DFT results

Calculations on B5N3As2 (R3m) with GGA-PBEsol yield a lattice parameter a of 2.908 Å, a c-axis lattice parameter of 36.02 Å, a density ρ of 4.645 g/cm3 and a mean distance to the closest neighbouring atom of 1.669 Å.
With GGA-PBE, we obtain for CuAlO2 (P3m1) a lattice parameter a of 3.077 Å, a c-axis lattice parameter of 5.582 Å, a density ρ of 4.445 g/cm3, a mean distance to the closest neighbouring atom of 1.838 Å and a shortest interatomic distance involving Cu of 2.059 Å. Experimentally, CuAlO2 (delafossite, R-3m) has a density of 5.06 g/cm³.
With PBE+D3(BJ), we obtain for LiYPCl (R3m, rhombohedral) ((0001) biaxial strain, ε = +0.75%) a lattice parameter a of 3.975 Å, a c-axis lattice parameter of 18.80 Å, a density ρ of 3.143 g/cm3, a mean distance to the closest neighbouring atom of 2.653 Å, a shortest Li–neighbor distance in the first coordination shell of 2.528 Å and a longest Li bond length in the first coordination shell of 2.528 Å.
Calculations on cuprite red copper oxide with GGA-PBEsol yield a lattice parameter a of 4.224 Å, a density ρ of 6.304 g/cm3, a mean distance to the closest neighbouring atom of 1.829 Å, a shortest Cu–neighbor distance in the first coordination shell of 1.829 Å and a longest Cu bond length in the first coordination shell of 1.829 Å. In the lab, it shows a = 4.27 Å (cubic, 300 K) and a density of 6.1 g/cm³ (Cu2O type, 293 K, X-ray density).
With rev-vdW-DF2, we obtain for Ge2SbGaTe5 (P3m1) (+1.6% biaxial strain in the (0001) plane) a lattice parameter a of 4.262 Å, a c-axis lattice parameter of 16.45 Å, a density ρ of 6.255 g/cm3, a mean distance to the closest neighbouring atom of 2.944 Å, a shortest Ge–neighbor distance in the first coordination shell of 2.951 Å and a longest Ge bond length in the first coordination shell of 3.011 Å.
Calculations on Ti₃NbCo₁₂ (Cmmm, orthorhombic) (pressure: 5 GPa) with GGA-PBEsol yield a lattice parameter a of 7.025 Å, a cell parameter along the b axis of 9.946 Å, a c-axis lattice parameter of 4.971 Å, a density ρ of 9.023 g/cm3, a mean distance to the closest neighbouring atom of 2.467 Å and a shortest Co–neighbor distance in the first coordination shell of 2.464 Å.
With r²SCAN, we obtain for NaGe₅ (P-42₁m, tetragonal) (+1% axial strain in the [110] direction) a lattice parameter a of 5.644 Å, a c-axis lattice parameter of 7.833 Å, a density ρ of 5.139 g/cm3, a mean distance to the closest neighbouring atom of 2.545 Å, a shortest Na–neighbor distance in the first coordination shell of 2.762 Å and a longest Na bond length in the first coordination shell of 3.260 Å.
With r²SCAN, we obtain for HfZr₂N₃ (Cm, monoclinic) (-1.2% axial strain in the [001] direction) a lattice parameter a of 12.28 Å, a cell parameter along the b axis of 3.178 Å, a c-axis lattice parameter of 7.659 Å, a density ρ of 9.413 g/cm3, a mean distance to the closest neighbouring atom of 2.256 Å and a shortest N–neighbor distance in the first coordination shell of 2.239 Å.